First-principles data

Task: estimate the r2SCAN with semicore states result for a Zn atom (bonded to 4 O at 1.93 to 2.03 Å) in amorphous In-Ga-Zn-O (In:Ga:Zn = 5:1:3) (quenched structure 6, no defects) (remark: such values missed their lab check; a learned potential made the glass).
Answer: ⁶⁷Zn quadrupole coupling C_Q (eQV_zz/h) -14.1 MHz

Q: What does r2SCAN with semicore states give for a Zn atom (bonded to 4 O at 1.93 to 2.16 Å) in amorphous Ga-Zn-O with Ga:Zn = 1:5 (quenched structure 3, no defects) (remark: such values missed their lab check; a learned potential made the glass)?
A: The ⁶⁷Zn quadrupole coupling C_Q (eQV_zz/h) is 30.3 MHz.

Task: estimate the r2SCAN with semicore states result for a Zn atom (bonded to 5 O at 1.94 to 2.21 Å) in amorphous In-Zn-O with In:Zn = 1:5 (quenched structure 4, no defects) (remark: such values missed their lab check; a learned potential made the glass).
Answer: ⁶⁷Zn quadrupole coupling C_Q (eQV_zz/h) -17.6 MHz

Q: What does r2SCAN with semicore states give for a Zn atom (bonded to 4 O at 1.91 to 2.22 Å) in amorphous Ga-Zn-O with Ga:Zn = 1:1 (quenched structure 6, no defects) (remark: such values missed their lab check; a learned potential made the glass)?
A: The ⁶⁷Zn quadrupole coupling C_Q (eQV_zz/h) is 31.1 MHz.

Task: estimate the LAK on r2SCAN geometries result for a Zn atom (bonded to 4 O; 3.57 Å from the defect) at an O vacancy (charge 0; the missing O was bonded to 1 Ga and 2 Zn; nearest metals Zn at 1.3 Å, Ga at 1.6 Å, Zn at 1.7 Å, Zn at 3.4 Å and Ga at 3.5 Å) in amorphous Ga-Zn oxide (Ga:Zn = 1:2) (remark: such values missed their lab check; a learned potential made the glass).
Answer: ⁶⁷Zn quadrupole coupling C_Q (eQV_zz/h) 33.5 MHz

Task: estimate the HSE06 on r2SCAN geometries result for a Zn atom (bonded to 4 O; 2.90 Å from the defect) at an O vacancy (charge 0; the missing O was bonded to 1 In and 2 Ga; nearest metals Ga at 1.5 Å, Ga at 1.6 Å, In at 2.3 Å, Zn at 2.9 Å and Zn at 2.9 Å) in amorphous In-Ga-Zn-O (In:Ga:Zn = 1:2:1) (remark: such values missed their lab check; a learned potential made the glass).
Answer: ⁶⁷Zn quadrupole coupling C_Q (eQV_zz/h) 14.4 MHz

Q: What does LAK on r2SCAN geometries give for a Zn atom (neighbours O at 1.89, 1.91 and 1.99 Å; H at 1.81 Å; nearest metal Ga at 2.96 Å; 1.8 Å from the defect) at an O vacancy holding one H (charge +1; as H on metal; the missing O was bonded to 2 In and 2 Zn; nearest metals Zn at 2.0 Å, In at 2.1 Å, In at 2.4 Å, Zn at 2.5 Å and Zn at 3.5 Å) in amorphous In-Ga-Zn-O (In:Ga:Zn = 2:1:3) (remark: such values missed their lab check; a learned potential made the glass)?
A: The ⁶⁷Zn quadrupole coupling C_Q (eQV_zz/h) is 29.4 MHz and the asymmetry ηQ of the quadrupole coupling tensor is 0.82.

Q: What does r2SCAN give for a Zn atom (bonded to 4 O; 2.43 Å from the defect) at interstitial H (charge -1; as a hydroxyl; nearest metals Zn at 2.3 Å, Zn at 2.4 Å, Zn at 2.4 Å, In at 2.7 Å and Zn at 2.8 Å) in amorphous In-Zn-O with In:Zn = 1:3 (remark: such values missed their lab check; a learned potential made the glass; it may ionize in a larger cell; metals trap two of the electrons, and in HSE06 such forms are almost never as stable as charge +1; includes a lasting rearrangement of the glass)?
A: The ⁶⁷Zn quadrupole coupling C_Q (eQV_zz/h) is -15.9 MHz and the asymmetry ηQ of the quadrupole coupling tensor is 0.82.